First-principles data

Calculations on Co3Rh in No. 221 with PBEsol+SOC yield a net magnetization of 1.36 μ_B/atom.